Computed values

gallium arsenide, (H_i + V_As) complex, charge +1, spin 1/2, about Cs symmetry, nucleus: Ga with 3 As at 2.46 to 2.48 Å and 1 H at 2.79 Å, with the most spin by r2SCAN on HSE06 geometries (remark: this charge is never the stable one; the isotropic part lacks core polarization; in a test radical the isotropic part was over 25% off the all-electron value) -> A_iso(⁶⁹Ga) 1547 MHz, dipolar hyperfine coupling T(⁶⁹Ga) (A∥ = A_iso + 2T) 72.1 MHz
gaseous Hhfac, name: hexafluoroacetylacetone (enol) by r2SCAN-D4//ωB97X-D3(BJ) (remark: not checked against measurements) -> electron affinity at the fixed neutral geometry 1.16 eV, vertical detachment energy (VDE) of the anion 2.07 eV
a free-standing (010) film of 7 cation layers cut from polar orthorhombic (Pca21) ZrO2, polar axis c, bare by HSE06 on r2SCAN+rVV10 geometries (remark: not checked against measurements; the k-mesh can miss a band edge) -> EEA from the bulk CB edge on the high-vacuum-level side of the film 2.93 eV, electron affinity from the bulk CBM at the surface with the lower vacuum level 2.81 eV
bixbyite In2O3 (Ia-3), N on O's site next to N on O's site, charge +3, spin 1/2, about C1 symmetry, nucleus: In with 5 O at 2.08 to 2.17 Å, 2.75 Å from the atom with the most spin by r2SCAN on HSE06 geometries (remark: the isotropic part lacks core polarization) -> A_iso(¹¹⁵In) 33.6 MHz, anisotropic ¹¹⁵In hyperfine interaction constant b (A∥ = a + 2b) 2.85 MHz